Calculated properties

- thermal ALD of Rh on Rh(100) from Rh(CH2CHCH2)3, then H2O, doses: 10 Pa for 2 s then 100 Pa for 10 s, with 5 s purges: a mean-field microkinetic model on r²SCAN+rVV10//rev-vdW-DF2 (worse than guessing on published processes) (remark: this model missed its lab check; the precursor already loosens a ligand as it lands; the model has no sink for the precursor's carbon, so any that stays limits growth; saturation is unsure, as dense layers rebuild the surface; no growth of Rh, with solid C favoured; that may be false, as this functional puts deposition too far uphill) net Rh growth per cycle (100 °C) 0.00 atoms/nm², net Rh growth per cycle (200 °C) 0.017 atoms/nm²
- oxygen interstitial near the heterointerface of an amorphous Al₂O₃ film on amorphous In₃GaZn₂O₈, interface 1, 2.2 Å into a-Al₂O₃, bonds to 1 Al + 1 In + 1 O (q = +2) and to 2 Al + 1 In (q = -2): HISS (remark: one site in one model; the same calculation in HSE06 missed its lab check) effective correlation energy U (charge +1) 1.17 eV
- (Na, Al) co-doped layered hexagonal ZnO with 25% Na and 25% Al on the cation sites, layers held flat, fully relaxed, single Zn₂₄Na₁₂Al₁₂O₄₈ SQS: HSE06 on r²SCAN+rVV10 geometries (remark: this method missed its lab check) calculated band gap (counting any defect levels) 2.57 eV
- 4H-carborundum, B_C-Mg_Si associate, carbon and silicon sites both quasi-cubic, net magnetic moments of 2 and 1 μB for charge states +1 and 0 respectively, charge state 0 in a metastable configuration: DFT-HSE06 (remark: one charge is never the lowest (negative U); such values missed their lab check) relaxation energy (charge +1, from the geometry of charge 0) 0.37 eV, Huang Rhys factor (charge +1, from the geometry of charge 0) 6.7, effective phonon energy (charge +1, along the +1/0 configuration coordinate) 48 meV, relaxation energy (charge 0, from the geometry of charge +1) 0.35 eV, Huang Rhys factor (charge 0, from the geometry of charge +1) 6.2, effective phonon energy (charge 0, along the +1/0 configuration coordinate) 47 meV
- aqueous-phase complex formation equilibrium [Mo(H₂O)₆]³⁺ + C₂H₃O₂⁻ ⇄ [Mo(C₂H₃O₂)(H₂O)₅]²⁺ + H₂O, ligand, in any protonation state: acetate: PBE0-D3(BJ)/SMD//B3LYP-D4 with 12 explicit outer waters (remark: the same calculation in ωB97M-V/SMD missed its lab check; the method's mean absolute error on like measurements is 3.3 log units) log10 of the binding constant at 25 °C 8.1
- H/Ge(111) at 1 ML coverage (one H atop each surface Ge), band of the bend of GeH bonded to three Ge (10 modes per cell) at the reacting site before the step Ge-H* + Hf(NMe2)4 → Ge-Hf(NMe2)3* + HNMe2, in-plane cell area of 1.2 nm²: DFT-PBEsol harmonic wavenumber (intensity-weighted mean) 541 cm-1
- clean (101̄0) surface of GaN, surface Ga atom (bonded to 3 N, and to C of the adsorbate; 0.1 Å above the adsorbate-free surface's top heavy atom) beside intact adsorbed C2H4, coverage = 1.01/nm2: PBEsol ΔSCF on r²SCAN+rVV10 geometries (remark: its lab check passed, but had no case like this) core-level Ga 2p3/2 binding-energy shift (relative to the substrate's own line) 0.08 eV
- α-quartz silicon(IV) oxide (space group P3₂21), S_O-Zr_Si associate, charge +1, spin 1/2, about C1 symmetry, nucleus: Zr with 5 O at 1.90 to 2.57 Å and 1 S at 2.75 Å, part of the defect, 2.75 Å from the atom with the most spin: DD-PBE0 on HSE06 geometries quadrupole coupling eQVzz/h of ⁹¹Zr -81.0 MHz, net spin on the atom (in its Voronoi cell) -0.011 electrons
- 2H-aluminium nitride, Ca_Al-Ti_Al associate, charge +1, spin 1/2, about C1 symmetry, nucleus: Ca with 5 N at 2.16 to 2.84 Å, part of the defect, 2.21 Å from the atom with the most spin: DD-PBE0 on HSE06 geometries quadrupole coupling eQVzz/h of ⁴³Ca 3.26 MHz, net spin on the atom (in its Voronoi cell) 0.048 electrons
- gaseous Mg(OiPr)2, name: diisopropoxomagnesium: ωB97M-V//ωB97X-D3(BJ) O 2p share of the orbital emptied by vertical ionization 71 %, H 1s share of the orbital emptied by vertical ionization 14 %, C 2p share of the orbital emptied by vertical ionization 12 %, root-mean-square radius of the orbital emptied by vertical ionization 2.6 Å
- SiH₃CH₃* → SiH₂CH₃* + H* on Cl-precovered, Si-terminated Mo₃Si(110) (8.9 Cl/nm²), in-plane cell area 1.35 nm²: rev-vdW-DF2 (remark: this method missed its lab check on clean surfaces' barriers; the layer rearranges into a higher form than its reference, and a lower one may exist; only an estimate, as no saddle converged) activation barrier from the adsorbed reactant 0.96 eV, reverse activation barrier from the separately adsorbed products 0.49 eV, energy of the transition state relative to the gas-phase reactant 0.75 eV
- reaction Ir(MeCp)(cod)* → Ir(cyclo[C(CH2)CHCHCHCH])(cod)* + H* on Ir(111) precovered with 5.6 CO per nm², 1.61 nm² cell, cod: 1,5-cyclooctadiene: harmonic transition-state theory on optB88-vdW//rev-vdW-DF2 (remark: the same calculation in rev-vdW-DF2 missed its lab check on clean surfaces' barriers; any barrier to entering the layer is left out; may be too fast, as any rise to the separated fragments isn't counted) log10 of the reaction probability per collision from the gas (300 °C, if the layer doesn't block it) -1.1